[r²SCAN+rVV10] amorphous Zn51Ga49 oxide (remark: a learned potential made the glass): specific heat capacity in the harmonic approximation at 100 K = 0.224 J g⁻¹ K⁻¹, specific heat capacity in the harmonic approximation at 150 K = 0.321 J g⁻¹ K⁻¹, specific heat capacity in the harmonic approximation at 200 K = 0.396 J g⁻¹ K⁻¹, specific heat capacity in the harmonic approximation at 250 K = 0.452 J g⁻¹ K⁻¹, specific heat capacity in the harmonic approximation at 300 K = 0.493 J g⁻¹ K⁻¹, specific heat capacity in the harmonic approximation at 400 K = 0.545 J g⁻¹ K⁻¹
[r²SCAN+rVV10] a-Al–Hf–O–N (19.2 at.% Al, 19.2 at.% Hf, 50.5 at.% O and 11.1 at.% N) (remark: a learned potential made the glass): specific heat capacity in the harmonic approximation at 100 K = 0.132 J g⁻¹ K⁻¹, specific heat capacity in the harmonic approximation at 150 K = 0.206 J g⁻¹ K⁻¹, specific heat capacity in the harmonic approximation at 200 K = 0.269 J g⁻¹ K⁻¹, specific heat capacity in the harmonic approximation at 250 K = 0.319 J g⁻¹ K⁻¹, specific heat capacity in the harmonic approximation at 300 K = 0.357 J g⁻¹ K⁻¹, specific heat capacity in the harmonic approximation at 400 K = 0.408 J g⁻¹ K⁻¹
[r²SCAN+rVV10] amorphous Ta40Al31Hf29 oxide (remark: a learned potential made the glass): specific heat capacity in the harmonic approximation at 500 K = 0.400 J g⁻¹ K⁻¹, specific heat capacity in the harmonic approximation at 600 K = 0.416 J g⁻¹ K⁻¹
[r²SCAN+rVV10] a-SiCNO (atomic ratio Si:C:N:O = 39:41:13:7, mass density 2.547 g cm⁻³) (remark: a learned potential made the glass): specific heat capacity in the harmonic approximation at 100 K = 0.190 J g⁻¹ K⁻¹, specific heat capacity in the harmonic approximation at 150 K = 0.361 J g⁻¹ K⁻¹, specific heat capacity in the harmonic approximation at 200 K = 0.518 J g⁻¹ K⁻¹, specific heat capacity in the harmonic approximation at 250 K = 0.653 J g⁻¹ K⁻¹, specific heat capacity in the harmonic approximation at 300 K = 0.764 J g⁻¹ K⁻¹, specific heat capacity in the harmonic approximation at 400 K = 0.927 J g⁻¹ K⁻¹
[r²SCAN+rVV10] a-Si–Al–B–O–N (22.6 at.% Si, 9.3 at.% Al, 8.5 at.% B, 35.8 at.% O and 23.9 at.% N) (remark: a learned potential made the glass): specific heat capacity in the harmonic approximation at 500 K = 1.02 J g⁻¹ K⁻¹, specific heat capacity in the harmonic approximation at 600 K = 1.09 J g⁻¹ K⁻¹
[r²SCAN+rVV10] amorphous N54Si46 at 2.994 g/cm³ (remark: a learned potential made the glass): specific heat capacity in the harmonic approximation at 500 K = 0.953 J g⁻¹ K⁻¹, specific heat capacity in the harmonic approximation at 600 K = 1.02 J g⁻¹ K⁻¹
[r²SCAN+rVV10] a-Nb20.6Ta8O71.4 (remark: a learned potential made the glass; the cells have voids): specific heat capacity in the harmonic approximation at 500 K = 0.487 J g⁻¹ K⁻¹, specific heat capacity in the harmonic approximation at 600 K = 0.505 J g⁻¹ K⁻¹
[r²SCAN+rVV10] a-Si20.5K11.4P6.1O62 (remark: a learned potential made the glass): specific heat capacity in the harmonic approximation at 500 K = 0.916 J g⁻¹ K⁻¹, specific heat capacity in the harmonic approximation at 600 K = 0.968 J g⁻¹ K⁻¹
[r²SCAN+rVV10] 61SnO2·39ZnO glass (remark: a learned potential made the glass): specific heat capacity in the harmonic approximation at 500 K = 0.474 J g⁻¹ K⁻¹, specific heat capacity in the harmonic approximation at 600 K = 0.488 J g⁻¹ K⁻¹
[r²SCAN+rVV10] amorphous Ge46Si17Se27Te10 (remark: a learned potential made the glass): specific heat capacity in the harmonic approximation at 100 K = 0.214 J g⁻¹ K⁻¹, specific heat capacity in the harmonic approximation at 150 K = 0.264 J g⁻¹ K⁻¹, specific heat capacity in the harmonic approximation at 200 K = 0.292 J g⁻¹ K⁻¹, specific heat capacity in the harmonic approximation at 250 K = 0.309 J g⁻¹ K⁻¹, specific heat capacity in the harmonic approximation at 300 K = 0.318 J g⁻¹ K⁻¹, specific heat capacity in the harmonic approximation at 400 K = 0.329 J g⁻¹ K⁻¹
[r2SCAN] a-WSiN (atomic ratio W:Si:N = 41:17:42) (remark: a learned potential made the glass): specific heat capacity in the harmonic approximation at 500 K = 0.257 J g⁻¹ K⁻¹, specific heat capacity in the harmonic approximation at 600 K = 0.266 J g⁻¹ K⁻¹
[r²SCAN+rVV10] a-Zn32.7Hf8.5In3.6O55.2 (remark: a learned potential made the glass): specific heat capacity in the harmonic approximation at 500 K = 0.460 J g⁻¹ K⁻¹, specific heat capacity in the harmonic approximation at 600 K = 0.473 J g⁻¹ K⁻¹
[r²SCAN+rVV10] a-Zn24.9W8Ga7.2O59.8 (remark: a learned potential made the glass): specific heat capacity in the harmonic approximation at 500 K = 0.488 J g⁻¹ K⁻¹, specific heat capacity in the harmonic approximation at 600 K = 0.504 J g⁻¹ K⁻¹
[r²SCAN+rVV10] a-SiC:H (5 at.% Si, 84 at.% C and 11 at.% H, mass density 2.723 g cm⁻³) (remark: a learned potential made the glass): specific heat capacity in the harmonic approximation at 100 K = 0.104 J g⁻¹ K⁻¹, specific heat capacity in the harmonic approximation at 150 K = 0.242 J g⁻¹ K⁻¹, specific heat capacity in the harmonic approximation at 200 K = 0.405 J g⁻¹ K⁻¹, specific heat capacity in the harmonic approximation at 250 K = 0.575 J g⁻¹ K⁻¹, specific heat capacity in the harmonic approximation at 300 K = 0.741 J g⁻¹ K⁻¹, specific heat capacity in the harmonic approximation at 400 K = 1.03 J g⁻¹ K⁻¹
[r2SCAN] amorphous Co77B12Fe11 (remark: a learned potential made the glass): specific heat capacity in the harmonic approximation at 500 K = 0.451 J g⁻¹ K⁻¹, specific heat capacity in the harmonic approximation at 600 K = 0.458 J g⁻¹ K⁻¹
[r²SCAN+rVV10] a-Ta6.5Te25.8O67.7 (remark: a learned potential made the glass): specific heat capacity in the harmonic approximation at 500 K = 0.405 J g⁻¹ K⁻¹, specific heat capacity in the harmonic approximation at 600 K = 0.417 J g⁻¹ K⁻¹
[r²SCAN+rVV10] a-GeTeS (atomic ratio Ge:Te:S = 19:44:37) (remark: a learned potential made the glass; the alloy has partly unmixed): specific heat capacity in the harmonic approximation at 100 K = 0.200 J g⁻¹ K⁻¹, specific heat capacity in the harmonic approximation at 150 K = 0.239 J g⁻¹ K⁻¹, specific heat capacity in the harmonic approximation at 200 K = 0.261 J g⁻¹ K⁻¹, specific heat capacity in the harmonic approximation at 250 K = 0.274 J g⁻¹ K⁻¹, specific heat capacity in the harmonic approximation at 300 K = 0.283 J g⁻¹ K⁻¹, specific heat capacity in the harmonic approximation at 400 K = 0.292 J g⁻¹ K⁻¹
[r²SCAN+rVV10] a-In26.8Ga13.2O60 (remark: a learned potential made the glass): specific heat capacity in the harmonic approximation at 500 K = 0.455 J g⁻¹ K⁻¹, specific heat capacity in the harmonic approximation at 600 K = 0.468 J g⁻¹ K⁻¹
[r²SCAN+rVV10] 49.3La2O3·50.7BaO glass (remark: a learned potential made the glass): specific heat capacity in the harmonic approximation at 500 K = 0.347 J g⁻¹ K⁻¹, specific heat capacity in the harmonic approximation at 600 K = 0.352 J g⁻¹ K⁻¹
[r2SCAN] FeCoB metallic glass (atomic ratio Fe:Co:B = 76:8:16) (remark: a learned potential made the glass): specific heat capacity in the harmonic approximation at 100 K = 0.229 J g⁻¹ K⁻¹, specific heat capacity in the harmonic approximation at 150 K = 0.328 J g⁻¹ K⁻¹, specific heat capacity in the harmonic approximation at 200 K = 0.386 J g⁻¹ K⁻¹, specific heat capacity in the harmonic approximation at 250 K = 0.421 J g⁻¹ K⁻¹, specific heat capacity in the harmonic approximation at 300 K = 0.444 J g⁻¹ K⁻¹, specific heat capacity in the harmonic approximation at 400 K = 0.470 J g⁻¹ K⁻¹
[r²SCAN+rVV10] amorphous Si78La22 oxide (remark: a learned potential made the glass): specific heat capacity in the harmonic approximation at 500 K = 0.702 J g⁻¹ K⁻¹, specific heat capacity in the harmonic approximation at 600 K = 0.742 J g⁻¹ K⁻¹
[r²SCAN+rVV10] amorphous Al40Hf30Si30 oxide (remark: a learned potential made the glass): specific heat capacity in the harmonic approximation at 500 K = 0.575 J g⁻¹ K⁻¹, specific heat capacity in the harmonic approximation at 600 K = 0.604 J g⁻¹ K⁻¹
[r2SCAN] CoCrAlB metallic glass (atomic ratio Co:Cr:Al:B = 51:16:8:25) (remark: a learned potential made the glass): specific heat capacity in the harmonic approximation at 100 K = 0.224 J g⁻¹ K⁻¹, specific heat capacity in the harmonic approximation at 150 K = 0.334 J g⁻¹ K⁻¹, specific heat capacity in the harmonic approximation at 200 K = 0.404 J g⁻¹ K⁻¹, specific heat capacity in the harmonic approximation at 250 K = 0.450 J g⁻¹ K⁻¹, specific heat capacity in the harmonic approximation at 300 K = 0.481 J g⁻¹ K⁻¹, specific heat capacity in the harmonic approximation at 400 K = 0.517 J g⁻¹ K⁻¹
[r²SCAN+rVV10] amorphous As18Sb11Sn8Se63 (remark: a learned potential made the glass): specific heat capacity in the harmonic approximation at 500 K = 0.285 J g⁻¹ K⁻¹, specific heat capacity in the harmonic approximation at 600 K = 0.286 J g⁻¹ K⁻¹
[r²SCAN+rVV10] a-Al31.6B8.4O60 (remark: a learned potential made the glass): specific heat capacity in the harmonic approximation at 500 K = 1.05 J g⁻¹ K⁻¹, specific heat capacity in the harmonic approximation at 600 K = 1.12 J g⁻¹ K⁻¹
[r²SCAN+rVV10] a-Al32.7Mg6.1Si2O59.2 (remark: a learned potential made the glass): specific heat capacity in the harmonic approximation at 100 K = 0.233 J g⁻¹ K⁻¹, specific heat capacity in the harmonic approximation at 150 K = 0.410 J g⁻¹ K⁻¹, specific heat capacity in the harmonic approximation at 200 K = 0.566 J g⁻¹ K⁻¹, specific heat capacity in the harmonic approximation at 250 K = 0.695 J g⁻¹ K⁻¹, specific heat capacity in the harmonic approximation at 300 K = 0.796 J g⁻¹ K⁻¹, specific heat capacity in the harmonic approximation at 400 K = 0.936 J g⁻¹ K⁻¹
[r²SCAN+rVV10] a-Ga17.7In13.5Sn7.3O61.5 (remark: a learned potential made the glass): specific heat capacity in the harmonic approximation at 500 K = 0.481 J g⁻¹ K⁻¹, specific heat capacity in the harmonic approximation at 600 K = 0.497 J g⁻¹ K⁻¹
[r²SCAN+rVV10] a-In19Sn17.5O63.5 (remark: a learned potential made the glass): specific heat capacity in the harmonic approximation at 500 K = 0.426 J g⁻¹ K⁻¹, specific heat capacity in the harmonic approximation at 600 K = 0.439 J g⁻¹ K⁻¹
[r²SCAN+rVV10] a-GeAsSeS (atomic ratio Ge:As:Se:S = 27:23:44:6) (remark: a learned potential made the glass): specific heat capacity in the harmonic approximation at 100 K = 0.222 J g⁻¹ K⁻¹, specific heat capacity in the harmonic approximation at 150 K = 0.272 J g⁻¹ K⁻¹, specific heat capacity in the harmonic approximation at 200 K = 0.297 J g⁻¹ K⁻¹, specific heat capacity in the harmonic approximation at 250 K = 0.310 J g⁻¹ K⁻¹, specific heat capacity in the harmonic approximation at 300 K = 0.319 J g⁻¹ K⁻¹, specific heat capacity in the harmonic approximation at 400 K = 0.327 J g⁻¹ K⁻¹
[r²SCAN+rVV10] a-Zr19.5La16.6O63.9 (remark: a learned potential made the glass): specific heat capacity in the harmonic approximation at 100 K = 0.176 J g⁻¹ K⁻¹, specific heat capacity in the harmonic approximation at 150 K = 0.260 J g⁻¹ K⁻¹, specific heat capacity in the harmonic approximation at 200 K = 0.320 J g⁻¹ K⁻¹, specific heat capacity in the harmonic approximation at 250 K = 0.363 J g⁻¹ K⁻¹, specific heat capacity in the harmonic approximation at 300 K = 0.392 J g⁻¹ K⁻¹, specific heat capacity in the harmonic approximation at 400 K = 0.428 J g⁻¹ K⁻¹
[r²SCAN+rVV10] amorphous La92Hf8 oxynitride with 8% N (remark: a learned potential made the glass): specific heat capacity in the harmonic approximation at 500 K = 0.352 J g⁻¹ K⁻¹, specific heat capacity in the harmonic approximation at 600 K = 0.359 J g⁻¹ K⁻¹
[r²SCAN+rVV10] a-Ga14.2Si10.2W6.8In2.7O66.1 (remark: a learned potential made the glass; the cells have voids): specific heat capacity in the harmonic approximation at 500 K = 0.542 J g⁻¹ K⁻¹, specific heat capacity in the harmonic approximation at 600 K = 0.567 J g⁻¹ K⁻¹